- atomic O coadsorbed with 1.8 preadsorbed CH2CHCH2 per nm² on Ir(211), slab cell with a surface area of 1.09 nm²: rev-vdW-DF2 (remark: this method missed its lab check on clean surfaces) formation energy (against H2O(g) and H2(g)) -0.10 eV, change in adsorption energy from the clean surface (positive if weaker) 0.10 eV
- atomic O adsorbed on Al/Cu-terminated θ-CuAl2(101): r2SCAN+rVV10//rev-vdW-DF2 (remark: the same calculation in rev-vdW-DF2 missed its lab check) formation energy (against H2O(g) and H2(g)) -1.73 eV
- SiH3SiH2SiH2 adsorbed on the silicon-terminated (112) face of tetragonal WSi2 already covered with 6.4 bromine atoms per square nanometer, slab cell with a surface area of 1.24 nm²: rev-vdW-DF2 (remark: this method missed its lab check on clean surfaces; the surface itself rearranges; the layer rearranges into a lower form than its reference) formation energy (against SiH4(g) and H2(g)) 0.36 eV, change in adsorption energy from the clean surface (positive if weaker) 1.43 eV
- COOH(ads) on CO-precovered Ru(10-15) with a CO areal density of 8.9 × 10^14 cm⁻², slab cell with a surface area of 1.35 nm²: optB88-vdW//rev-vdW-DF2 (remark: the same calculation in rev-vdW-DF2 missed its lab check on clean surfaces; the layer rearranges into a higher form than its reference, and a lower one may exist; the search may have missed a lower arrangement of the layer) formation energy (against H2O(g), CH4(g) and H2(g)) 1.27 eV, change in adsorption energy from the clean surface (positive if weaker) 0.57 eV
- CH3N(CH)CH2CH2N(CH3)CH3/Ni2Al3(10-11) (Al-terminated): optB88-vdW//rev-vdW-DF2 (remark: the same calculation in rev-vdW-DF2 missed its lab check) formation energy (against CH4(g), NH3(g) and H2(g)) 4.36 eV
- SiH2I adsorbed on Ru/Si-terminated CsCl-type RuSi(110) precovered with 12.3 O per nm², slab cell with a surface area of 0.97 nm²: RPBE//rev-vdW-DF2 (remark: the same calculation in rev-vdW-DF2 missed its lab check on clean surfaces; the surface itself rearranges; the layer rearranges into a lower form than its reference; an adsorbed state may be short-lived; the layer has a lower arrangement that the search missed; the search may have missed a lower arrangement of the layer; may include a further rebuilding of the surface) formation energy (against SiH4(g), HI(g) and H2(g)) -0.18 eV, change in adsorption energy from the clean surface (positive if weaker) 1.24 eV
- O_i near the SiO2/4H-SiC interface, polar (0001) and (000-1) faces, 2.2 Å into the 4H-SiC from interface 2, the C face, (000-1), of 4H-SiC against SiO2, bonded to 3 Si at charge +2, bonded to 1 C + 2 Si at charge -2, Fermi level at the VBM of 4H-SiC, against O2 molecules: HSE06 (remark: one site in one model; involves a charge that breaks a bond of the interface's own; not checked against measurements) formation energy (charge -1) 2.74 eV, formation energy (charge -2) 5.70 eV
- Al(CH3CH(CH2)CH3)(acac) adsorbed on Al/Cu-terminated η2-CuAl(001) (axes b < c < a), acac: acetylacetonate: RPBE//rev-vdW-DF2 (remark: the same calculation in rev-vdW-DF2 missed its lab check) formation energy (against Al(s), CH4(g), H2O(g) and H2(g)) 7.19 eV